Simulation summary

Crystal  Case  Method  Remark  Result
α-cristobalite SiO2(101) with single silanols (one OH per surface Si) at 4.9 per nm²  reaction O-SiMe2(NMe2)* + H2O2 → O-SiMe2(OOH)* + HNMe2 (co-reactant's ligand exchange; following O-H* + SiMe2(NMe2)2 → O-SiMe2(NMe2)* + HNMe2; the grafted Si is bonded to one O of the surface), 1.63 nm² supercell  r2SCAN+rVV10  -  ZPE contribution to the surface reaction barrier E_a, referenced to the adsorbed reactant -0.05 eV; zero-point correction to E_TS, with the separated reactants as the zero of energy -0.01 eV; ΔZPE_ads before reaction 0.03 eV; change in the reaction energy on including ZPE, for separated reactants going to separated products 0.07 eV
Si(100)-(2×1):H with one H on each dimer atom  etch step (*Si)2(*SiH)SiH + H2O(g) + NH3(g) → (*Si)2(*SiH)Si(OH) + H2(g) + NH3(g) (H2O replacing H, with NH3 as the proton's relay), 1.18 nm² supercell  r2SCAN+rVV10  the saddle may be that of another motion  zero-point energy contribution to the activation energy from the adsorbed state 0.03 eV; ZPE(TS) − ZPE(separated reactants) 0.18 eV
H/Si(001)-(2×1) with ε∥ = −3.0%  reaction Ge (second layer) + Si (top layer) → Ge (top layer) + Si (second layer) (direct exchange between the top two layers; the two bonded atoms swap places directly, with no adatom or vacancy to help), 2.22 nm² supercell  r2SCAN+rVV10  -  zero-point energy correction to the activation energy -0.09 eV; difference in zero-point energy between products and reactants (products minus reactants) -0.01 eV